Calculated properties

According to r2SCAN on r2SCAN+rVV10 geometries, a C atom (in a molecule with no bond to the surface; bonded to 3 H and Si; one of 3 alike) of intact adsorbed SiMe3(NMe2) on Ru(0001) fully covered with fcc-site H (surface coverage 0.99 nm⁻²) has a Bader charge of C (ground state) of -0.77 e.